Calculated properties

With HISS, we obtain for P on Si's site with added H near the interface of SiO2 on Si0.75Ge0.25(001) strained to Si (depth in Si0.75Ge0.25 = 3.5 Å, relative to interface 1) (remark: one site in one model; a metastable level in HSE06; the passivant doesn't stay bonded at the defect; the same calculation in HSE06 missed its lab check) an E_t − E_v (+2/+1), Si0.75Ge0.25 of 0.32 eV and an E_t − E_v (+1/0), Si0.75Ge0.25 of 0.07 eV.